Calculated properties

PBEsol on HSE06 geometries gives Mn on Ga's site next to a vacancy of N in wurtzite GaN (P63mc) (charge +1, spin 2, about Cs symmetry, nucleus: Ga with 4 N at 1.93 to 1.98 Å, 3.12 Å from the atom with the most spin, mean of 2 alike) a quadrupole coupling eQVzz/h of ⁶⁹Ga of 12.5 MHz and a net spin on the atom (in its Voronoi cell) of 0.004 electrons.
PBEsol on HSE06 geometries gives the (Cl(O) + Fe(Ga)) complex in monoclinic Ga2O3 (charge +1, spin 5/2, on the O site with 3 Ga at a mean 1.91 Å and the Ga site with 6 O at a mean 2.00 Å, about C1 symmetry, nucleus: Ga with 4 O at 1.83 to 1.86 Å, 3.38 Å from the atom with the most spin) a quadrupole coupling eQVzz/h of ⁶⁹Ga of -14.7 MHz and a net spin on the atom (in its Voronoi cell) of 0.010 electrons.